At the HSE06 ΔSCF level, a C atom (bonded to 4 Si at 1.81 to 1.91 Å; bonded to the added Si; 2.3 Å into the 4H-SiC from the interface) at Si on C's site (charge +2; 2.6 Å into the 4H-SiC from the interface) in a stack of SiO2 on 4H-SiC(11-20) (remark: atoms' shifts narrowly missed their lab check; one small model of the interface; includes a wider rearrangement of the stack; atoms move off their sites; not converged with the cell's size) shows a C 1s BE shift (reference: mean peak position inside defect-free 4H-SiC) of 0.81 eV.

According to r2SCAN+rVV10, Zr(NMe2)4 adsorbed on bare In0.5Ga0.5As(110) (coverage 0.51 per nm², intact) (remark: the alloy is an ordered stand-in) has an adsorbate charge state from Bader charge analysis (net charge, electron gain negative) of 0.13 e and a vacuum level shift upon adsorption of -0.92 eV.

At the transition-state theory on HSE06-D3(BJ)//r2SCAN+rVV10 with a ωB97M-V cluster correction level, the etch step (*Ge)2(*GeH)Si(OH) + H2O(g) → (*Ge)2Si(OH)2 + *GeH2 (H2O breaking the Si-Ge dimer bond) on hydrogen-passivated Si0.5Ge0.5(100)-2×1 surface with a single H bonded to every dimer atom (at the Si that starts bonded to O at 1.66, Ge at 2.39, Ge at 2.39 and Ge at 2.46 Å, whose 2.46 Å bond breaks, 1.22 nm² cell) (remark: r2SCAN+rVV10 missed its lab check on barriers; one random arrangement of the alloy) shows a log10 of the elementary-step rate constant in s⁻¹ from the adsorbed state at T = 25 °C of -9.0, a log10 of the elementary-step rate constant in s⁻¹ from the adsorbed state at T = 250 °C of -0.1 and a log10 of the elementary-step rate constant in s⁻¹ from the adsorbed state at T = 600 °C of 4.6.

According to r2SCAN+rVV10, anatase TiO2 with 3 Sb for Ti and 1 Li for Ti in 16 formula units (lowest arrangement found, stress-free, space group C2) (remark: not checked against measurements) has an average bond length dav of Ti of 1.943 Å, a shortest nearest-neighbour bond length at Ti sites of 1.811 Å, an ECoN(Ti) of 5.8, a maximum atomic displacement of Ti relative to its ideal position of 0.16 Å, an average bond length dav of Sb of 1.967 Å and a shortest nearest-neighbour bond length at Sb sites of 1.919 Å.

At the ωB97M-V/SMD//B3LYP-D4 with no outer waters level, the aqueous species Mn(C4H4O6)(H2O)4⁺ (octahedral, quintet, ligand bound by 1 alcohol O and 1 carboxyl O, protonated at alcohol O and carboxyl O; ligand, in any protonation state: L-tartrate) shows a Mn partial atomic charge (IAO) of 1.67 e, a q_IAO(L-tartrate) of -1.11 e, a mean IAO partial charge on the H₂O ligands of 0.11 e, a highest IAO charge on any H atom of 0.450 e and an atomic spin population of manganese of 3.88.

According to r2SCAN, a Zn atom (bonded to 4 O; 3.74 Å from the defect) at an O vacancy with one H 4.2 Å away (charge -1; as H on metal; the missing O was bonded to 4 Zn; the metals nearest to the vacant site are Zn at 1.5 Å, Zn at 1.7 Å, In at 2.1 Å, Zn at 2.7 Å and Zn at 3.3 Å) in amorphous oxide with a metal composition of In:Ga:Zn = 1:1:4 (remark: not checked against measurements; a learned potential made the glass; it may ionize in a larger cell; metals trap two of the electrons, and in HSE06 such forms are almost never as stable as charge +1; without the cell's charged background, about 0.2 eV higher per unit of positive charge; with the core hole its sign may differ) has a Zn 1s BE shift (initial state only) vs. mean Zn BE of the defect-free film of 0.03 eV and an initial-state Zn 1s core-level binding energy shift relative to the same atom in the defect-free structure of 0.01 eV.

At the PBEsol ΔSCF on r2SCAN+rVV10 geometries level, a C atom (bonded to 2 F, and to O of the surface) of intact adsorbed CF2 on hydroxylated MgO(111) (13.1 bridging OH/nm²) (coverage 1.09 per nm²) (remark: its lab check passed, but had no case like this; at best metastable, as a reacted form is lower) shows an EB(C 1s) (adsorbate-free surface E_vac = 0, calibrated to one experimental line) of 291.55 eV.

At the HSE06 + one-dimensional multiphonon theory level, Zr on Si's site next to a vacancy of O in alpha-quartz SiO2 [P3221] (net spin 0 μB at charge 0 and 1 μB at charge -1) (remark: such values missed their lab check badly, and real capture can be far faster) shows a σn(T = 300 K) for direct multiphonon capture of an electron at a defect of charge 0 of 7.6e-16 cm², a σn(T = 150 K) for direct multiphonon capture of an electron at a defect of charge 0 of 1.2e-15 cm², a σn(T = 450 K) for direct multiphonon capture of an electron at a defect of charge 0 of 5.7e-16 cm², a direct multiphonon rate coefficient for electron capture at T = 300 K into the defect with initial charge q = 0 of 1.3e-08 cm³/s and an activation energy of the electron capture cross-section near 300 K, charge state 0 of -0.02 eV.

At the PBEsol on HSE06 geometries level, Ca on Sn's site in rutile SnO2 [P42/mnm] (charge +1, spin 3/2, about Cs symmetry, nucleus: O with 3 Sn at 2.04 to 2.12 Å, 2.8 Å from the atom with the most spin, mean of 2 alike) (remark: the ground state is unsure; not a gapped ground state in this method) shows a ¹⁷O isotropic hyperfine coupling constant of -1.18 MHz, an anisotropic part b of the ¹⁷O hyperfine interaction (A∥ = a_iso + 2b) of 2.52 MHz, a ¹⁷O nuclear quadrupole coupling e²Qq/h of 5.43 MHz and a spin-up minus spin-down electron count in the atom's Voronoi cell of 0.091 electrons.

At the HSE06 on r2SCAN geometries level, an O atom (bonded to 2 Ga and 2 Zn; to 1 In, 2 Ga and 1 Zn without the defect; 3.40 Å from the defect) at an O vacancy (charge 0; the missing O was bonded to 2 In, 1 Ga and 1 Zn; nearest metals In at 1.9 Å, Ga at 2.2 Å, Zn at 2.4 Å, In at 2.8 Å and Ga at 3.5 Å) in amorphous In-Ga-Zn oxide (In:Ga:Zn = 2:3:1) (remark: such values missed their lab check; a learned potential made the glass) shows a ¹⁷O C_Q of 3.99 MHz.

According to LAK on r2SCAN geometries, an O atom (bonded to 2 In, 1 Ga and 1 Zn; to 1 In, 1 Ga and 1 Zn without the defect; 3.27 Å from the defect) at an O vacancy (charge 0; the missing O was bonded to 2 In and 2 Zn; nearest metals Zn at 1.6 Å, Zn at 1.7 Å, In at 2.0 Å, In at 2.3 Å and Ga at 3.3 Å) in amorphous oxide with a metal composition of In:Ga:Zn = 5:1:3 (remark: such values missed their lab check; a learned potential made the glass; the structure isn't a minimum in HSE06; the sign means little, as η is near 1) has a ¹⁷O C_Q of 2.55 MHz.

According to r2SCAN+rVV10, GaMe3 adsorbed on bare tetragonal SrTiO3(001), SrO-ended (coverage 0.83 per nm², intact) (remark: the real surface's reconstruction is left out) has an adsorbate charge state from Bader charge analysis (net charge, electron gain negative) of -0.18 e and a vacuum level shift upon adsorption of 0.78 eV.

According to HSE06, Hf on Ge's site in α-quartz GeO2 [P3121] (charge +1, spin 1/2, about C1 symmetry, nucleus: Ge with 4 O at 1.73 to 1.76 Å, 3.59 Å from the atom with the most spin) (remark: the isotropic part lacks core polarization) has a smallest-magnitude principal value of the ⁷³Ge hyperfine tensor of 1.15 MHz, an intermediate-magnitude principal value of the ⁷³Ge hyperfine tensor of 1.30 MHz and a germanium-73 hyperfine interaction along the principal axis of strongest coupling of 1.34 MHz.

At the rev-vdW-DF2 level, Co(CO)3(NO)_ad → Co(CO)3_ad + NO_ad on H-precovered CoSi2(111) (Si-term., 8.1 H_ad/nm²) (1.12 nm² cell) (remark: counts from the reactant's rearranged layer; the top may be too high, as its layer is in a higher form than the reactant's; DFT didn't follow the whole path) shows a Co-N bond length in the transition state (breaking bond) of 2.74 Å, an imaginary frequency of the transition state (magnitude, rigid slab) of 259 1/cm, a transition-state net Bader charge of the adsorbate of -1.65 e and a zero-point energy correction to the forward activation energy of -0.08 eV.

According to r2SCAN ΔSCF on r2SCAN+rVV10 geometries, a Br atom (in Br2Si; bonded to Si) of reacted SiBr4 (split into Br2Si (on Ir and O) and 2 × Br (on Ir)) on O-covered Ir(111) (0.25 ML, fcc sites, 2×2) (coverage 0.98 per nm²) (remark: not checked against measurements; other products may be lower) has a Br 3d5/2 BE shift (after adding the work function of the surface without adsorbates, reference: Br attached to Si in SiBr4 vapor) of -2.00 eV, a Br 3d5/2 BE shift, initial-state part (adsorbate-free surface WF added, reference: Br bonded to Si in gas-phase SiBr4) of 0.06 eV and an electronic relaxation part of the work-function-corrected bromine 3d5/2 XPS shift vs. Br attached to Si in SiBr4 vapour (Φ of the adsorbate-free surface added) of -2.06 eV.

According to PBE0-D3(BJ)//ωB97X-D3(BJ), the gas-phase ligand exchange Ti(CH3CH(CH3)O)4 + SiH2Cl2 → Ti(CH3CH(CH3)O)3Cl + SiH2ClOCH(CH3)2 (remark: not checked against measurements) has a ΔH_rxn at 298 K of -43.1 kJ mol⁻¹.

According to HSE06, Sc(Ga)-Ca(Ga) in wurtzite GaN (charge 0, spin 1/2, about C1 symmetry, nucleus: Ga with 4 N at 1.92 to 1.99 Å, 1.99 Å from the atom with the most spin) (remark: the isotropic part lacks core polarization) has an isotropic hyperfine parameter a(⁶⁹Ga) of -80.5 MHz and a ⁶⁹Ga anisotropic hyperfine parameter b (A∥ = a + 2b) of -2.08 MHz.

At the ωB97M-V/C-PCM//B3LYP-D4 level, the aqueous cleavage of the Ti-N bond of TiF3-NHTi(OH)3 (a cluster model of the oxidised surface of a nitride of Ti) by HF (3 further explicit waters, etchant at 1 mol/L, a path on which the metal first binds the new group) (remark: this method missed its lab check; the metal has fewer neighbors than in many solids, so may react far more easily than its film; the metal may hold too few waters; ωB97M-V's barriers on metals are below measured ones; forms with a further bridge, which can be much lower, were left out) shows an activation free energy at 25 °C (largest rise from the reactants or any earlier minimum) of 31.8 kJ mol⁻¹ and a log₁₀(k_TST/s⁻¹) per bond (25 °C, [etchant] = 1 M) of 7.2.

At the r2SCAN level, N_O defect near the interface between amorphous HfO2 and the amorphous In3GaZn2O8 beneath it (2.6 Å into the amorphous In3GaZn2O8 from interface 1, at a site bonded to 3 In + 1 Zn) (remark: one site in one model; includes a wider rearrangement of the stack; not converged with the cell's size; its depth differs with its charge; the same calculation in HSE06 missed its lab check) shows an effective Hubbard correlation energy U of the defect at charge +4 of 0.51 eV, an effective Hubbard correlation energy U of the defect at charge +3 of 0.13 eV and an effective Hubbard correlation energy U of the defect at charge +2 of -0.52 eV.

At the optB88-vdW//rev-vdW-DF2 level, the surface reaction CCHCC* → CCHC* + C* on HfSi(210) terminated by silicon (axes b < c < a) (remark: the same calculation in rev-vdW-DF2 missed its lab check) shows a reaction barrier measured from the adsorbed reactant of 1.26 eV.

According to rev-vdW-DF2, PF2O* dissociation to PFO* + F* at the (111) surface of platinum (remark: not checked against measurements) has a reaction energy with each species adsorbed separately of 1.04 eV.

At the r2SCAN level, P on Si's site next to Ti on Si's site in β-Si3N4 [P63/m] (charge +1) shows a partial charge q from Bader analysis of one N atom 3.3 Å away from the defect center, the higher in signed value of 2 types there of -2.04 e, an average net Bader charge of 2 silicon atoms at a distance of 3.3 Å from the defect centre of 3.08 e, a Bader charge of one Si atom 3.4 Å from the defect center of 3.09 e, a Bader charge of one N atom 3.5 Å from the defect center of -2.31 e, a Bader charge of one Si atom 4.0 Å from the defect center of 3.08 e and a Bader charge of one Si atom 4.4 Å from the defect center of 3.09 e.

According to r2SCAN ΔSCF on r2SCAN+rVV10 geometries, a C atom (bonded to H, O and C, and to O of the surface) of intact adsorbed butanal on hydroxyl-covered monoclinic ZrO2(-111) with a bridging OH density of 4.5 × 10¹⁴ cm⁻² (coverage 0.75 per nm²) (remark: its lab check passed, but had no case like this; a bond of the surface opens) has an EB(C 1s) (adsorbate-free surface E_vac = 0, calibrated to one experimental line) of 292.32 eV.

According to r2SCAN-D4/SMD//B3LYP-D4, water-induced Ge–O bond scission in aqueous GeH(SiH3)2-OH (a molecular model of SiGe) (3 further explicit waters, in pure water, associative path) (remark: this method missed its lab check; the change with temperature is unreliable) has a log10 of the Eyring rate constant per bond (s⁻¹) in pure water at 80 °C of -2.2 and a log10 of the Eyring rate constant per bond (s⁻¹) in pure water at 160 °C of -0.9.